First-principles data

- ordered MgSi0.5Ge0.5P0.5As1.5 in P1, No. 1: DFT (PBEsol) theoretical energy gap 1.1 eV
- CoRh3Sb8 in P1: r2SCAN meta-GGA volume per atom 22 Å3/atom
- Hg2Cd2BeS5 in P1, No. 1: GW (G0W0 from PBEsol) theoretical energy gap 1.6 eV
- Al7Ag3 (110) in C2/m, No. 12, 5.8 Å slab: HSE06 hybrid DFT E_vac − E_F 4.1 eV
- ZrIn2F6 (010) in C2/m, No. 12, 15.5 Å slab: HSE12s E_vac − E_CBM 3.2 eV
- Ni2AlP in P21/c, (010) surface, 8.2 Å film: r2SCAN meta-GGA E_surf 1.6 J/m^2
- GaIn2P2As in I-4m2, No. 119, neutral indium vacancy, supercell size: 30 atoms, reference: pure elements: r2SCAN meta-GGA formation energy 3.9 eV
- Ni5As2 in C2/c, No. 15, neutral nickel vacancy (11-fold site), supercell size: 28 atoms: AM05 electronic DOS in a window of about ±0.4 eV centered on the Fermi energy 0.668 states/eV per atom
- Ru2ZrSi2 (100) in I4/mmm, No. 139, 8.1 Å slab: HSE06 hybrid DFT (remark: doubtful: it includes the strain energy of another functional's geometry) E_surf 2.7 J/m^2
- Ta10Nb, (001) film, about 7 Å thick ({510} on the underlying cubic axes): vdW-DF3-opt1 E_vac − E_F 4.0 eV
- InPd3Hf2 in P-3m1, No. 164, cadmium-on-indium substitution, 1/6 substitution: r2SCAN meta-GGA ΔE_sub 0.4 eV
- Fe2Sr2BaO6 (101) in I4/mmm, No. 139, 11.3 Å slab: r2SCAN meta-GGA (remark: not the ground state) E_vac − E_F 3.1 eV